Simulation summary

the reaction Hf(HN(CH3)2)(N(CH3)2)CpN* → Hf(N(CH3)2)CpN* + HN(CH3)2* on Hf/N-terminated HfN(100)
functional: optB88-vdW//rev-vdW-DF2
remark: this method puts whole depositions too far uphill
reaction energy (each species adsorbed separately): -0.33 eV

polar orthorhombic (Pca21) ZrO2 with Y on 6.25% of the cation sites and Mo on 3.12% of the cation sites, stress-free, Zr29Y2MoO64 SQS supercell, one configuration
functional: HSE06 hybrid DFT
remark: not checked against measurements
Hill bulk modulus: 173 GPa
Hill shear modulus: 95 GPa

w-AlN, Sc(Al)-V(N) pair, charge -1, spin 1, about Cs symmetry, nucleus: Al with 3 N at 1.91 to 1.93 Å, 2.82 Å from the atom with the most spin
functional: DD-PBE0 on HSE06 geometries
quadrupole coupling eQVzz/h of ²⁷Al: 3.81 MHz
net spin on the atom (in its Voronoi cell): 0.246 electrons

hydroxylated monoclinic HfO2(001) surface (7.6 bridging OH/nm²), C atom (bonded to H and 2 C) of intact adsorbed hexafluoroacetylacetone (enol), areal coverage of 0.95 per square nanometer
functional: HSE06 ΔSCF on r2SCAN+rVV10 geometries
remark: not checked against measurements; at best metastable, as a reacted form is lower
core-level C 1s binding-energy shift (relative to C bonded to H and 2 C in gaseous Hhfac): -2.23 eV